Computed values

Lu15 O24 Sc1 (space group C2, #5) by r²SCAN -> 2p-projected electron count per O site in the occupied bands 4.9, VBM-referenced center of mass of the occupied O 2p partial DOS -2.10 eV